DFT results

Q: What does DFT (LDA) give for the neutral Se self-interstitial (Se_i) in Al6Se5S (Cm) (36-atom supercell, referenced to the pure elements) (remark: doubtful: it includes the strain energy of another functional's geometry)?
A: The E_f is -0.55 eV.

Q: What does SevenNet-0 (machine-learned potential) give for a neutral Al vacancy (V_Al) (site 4 of 4) in GaAl7As8 (C2/m) (32-atom supercell, referenced to the pure elements)?
A: The E_f is 0.51 eV.

Q: What does DFT-PBE give for a neutral As vacancy (next to 1 Ga and 3 In) in CuPt-ordered InGaAs2 (R3m) (28-atom cell, from the pure elements) (remark: doubtful: it includes the strain energy of another functional's geometry)?
A: The E_f is 1.46 eV.

Task: estimate the SCAN result for the neutral N self-interstitial (N_i) in δ′-NbN (P6_3/mmc) (supercell size: 36 atoms, chemical potential limit: N-rich) (remark: doubtful: it includes the strain energy of another functional's geometry).
Answer: E_f 4.61 eV

Task: estimate the DFT-PBE result for neutral Sb on the Ga site (Sb_Ga) in GaBSb2 (P-4m2) (64-atom supercell, referenced to the pure elements).
Answer: E_f 1.89 eV

Task: estimate the DFT (LDA) result for neutral Se on the S site (Se_S) in Ga4TeSe2S (P3m1) (32-atom supercell, referenced to the pure elements) (remark: doubtful: it includes the strain energy of another functional's geometry).
Answer: E_f 0.23 eV

Q: What does DFT-PBEsol give for a neutral Ta-on-Nb antisite in TaNbC (P3m1) (27-atom cell, from the pure elements)?
A: The E_f is -0.14 eV.

Task: estimate the DFT-PBEsol result for a neutral N vacancy (V_N) (site 2 of 3) in W4MoN5 (P-6m2) (40-atom supercell, referenced to the pure elements).
Answer: E_f 0.34 eV

Q: What does SevenNet-0 (machine-learned potential) give for a neutral Mn vacancy (V_Mn) in MnFeAuAl (F-43m) (32-atom supercell, referenced to the pure elements)?
A: The E_f is 0.03 eV.

Q: What does DFT-PBE give for a neutral Al vacancy (V_Al) in ScGa2AlO6 (R3) (40-atom supercell, referenced to the pure elements)?
A: The E_f is 11.28 eV.

Task: estimate the DFT (r2SCAN) result for the neutral F interstitial (F_i) in CdZn2Te3 (P3m1) (24-atom supercell, referenced to the pure elements).
Answer: E_f -2.03 eV

Q: What does PBE+D3(BJ) give for a neutral S vacancy (V_S) (site 2 of 3) in Mo2S3Se (P3m1) (24-atom supercell, referenced to the pure elements)?
A: The E_f is 3.43 eV.

Task: estimate the SCAN result for a neutral Mo-on-Nb antisite in NbMo2S3Se3 (P3m1) (36-atom cell, from the pure elements) (remark: doubtful: it includes the strain energy of another functional's geometry).
Answer: E_f 0.38 eV

Q: What does DFT (r2SCAN) give for neutral Zr on the Ni site (Zr_Ni) in C16 Zr2Ni (I4/mcm) (supercell size: 24 atoms, chemical potential limit: Ni-rich) (remark: doubtful: it includes the strain energy of another functional's geometry)?
A: The E_f is 2.61 eV.

Q: What does DFT-PBEsol give for a neutral Zr vacancy (V_Zr) in HfZrSe4 (R-3m) (24-atom supercell, referenced to the pure elements)?
A: The E_f is 2.64 eV.

Task: estimate the DFT-PBE result for a neutral Rh-on-Ru antisite in Ru2RhNiAl4 (R-3m) (32-atom cell, from the pure elements).
Answer: E_f -0.68 eV